With r²SCAN, we obtain for Al2LuMg3N3O3 [C2/m] a formation energy of -2.1 eV atom⁻¹.
With MACE-MPA-0 (machine-learned potential), we obtain for UAg2O4 [Cmmm] a formation energy of -1.8 eV atom⁻¹.
With r²SCAN+SOC, we obtain for Sc5Sb4S [I4/mmm] (remark: doubtful: it includes the strain energy of another functional's geometry) a formation energy of -1.3 eV atom⁻¹.
With rev-vdW-DF2, we obtain for Pb3Si5C6Ge2 [P3m1] a formation energy of 0.5 eV atom⁻¹.
Calculations on SnAuSb [F-43m] with RPA@r²SCAN yield a formation energy of 0.0 eV atom⁻¹.
Calculations on RhAgNiAl5 [P3m1] with HSE (remark: doubtful: it includes the strain energy of another functional's geometry) yield a formation energy of -0.5 eV atom⁻¹.
Calculations on AgRu5MoW [Amm2] with r²SCAN+rVV10 (remark: doubtful: it includes the strain energy of another functional's geometry) yield a formation energy of 0.2 eV atom⁻¹.
Calculations on AgScCs2H6 [Fm-3m] with PET-MAD-S 1.6 (machine-learned potential) yield a formation energy of -0.2 eV atom⁻¹.
Calculations on AgSb2Te4 [R-3m] with rev-vdW-DF2 yield a formation energy of -0.1 eV atom⁻¹.
With r²SCAN+rVV10+SOC, we obtain for GaSnMo6 [P4/mmm] a formation energy of 0.2 eV atom⁻¹.
Calculations on AlAuAg2Sc4 [R-3m] with GGA-PBEsol yield a formation energy of -0.5 eV atom⁻¹.
With PET-OMat-S (machine-learned potential), we obtain for Cu6RhNi [P4/mmm] a formation energy of 0.0 eV atom⁻¹.
Calculations on magnesium iron hexahydride [Fm-3m] with optPBE-vdW (remark: doubtful: it includes the strain energy of another functional's geometry) yield a formation energy of -0.3 eV atom⁻¹. Experimentally, it has a formation enthalpy of -247.2 kJ/mol, or -0.2847 eV/atom.
Calculations on Ag3Au4 [Immm] with GGA-PBEsol yield a formation energy of -0.1 eV atom⁻¹.
Calculations on Ta2CoGe2 [C2/m] with r²SCAN yield a formation energy of -0.3 eV atom⁻¹.
With GGA-PBEsol, we obtain for Zr4Sr3BaO12 [P-42m] a formation energy of -3.4 eV atom⁻¹.
Calculations on AgKC2 [P42/mmc] with DFT-LDA (remark: doubtful: it relaxed to a cell whose proportions differ from the given one's by over 8%) yield a formation energy of 0.5 eV atom⁻¹.
With PET-OMat-S (machine-learned potential), we obtain for Au2CuPbS4 [I-42m] a formation energy of -0.1 eV atom⁻¹.
With MS-PBEl, we obtain for Sn4AlHg3 [Cmmm] (remark: doubtful: it includes the strain energy of another functional's geometry) a formation energy of 0.1 eV atom⁻¹.
With optB86b-vdW, we obtain for GaAuLaCa [F-43m] a formation energy of -0.7 eV atom⁻¹.
Calculations on Ca6SO2I6 [P-31m] with HSE06+D3(BJ) yield a formation energy of -2.3 eV atom⁻¹.
With OFR2, we obtain for SnPt2Sr5 [I4/mcm] (remark: doubtful: it includes the strain energy of another functional's geometry) a formation energy of -0.7 eV atom⁻¹.
Calculations on SrPtCuGa2 [P4/nmm] with PET-MAD-S 1.6 (machine-learned potential) yield a formation energy of -0.7 eV atom⁻¹.
Calculations on Sn3Pb4SeTe6 [C2/m] with PET-OMat-S (machine-learned potential) yield a formation energy of -0.4 eV atom⁻¹.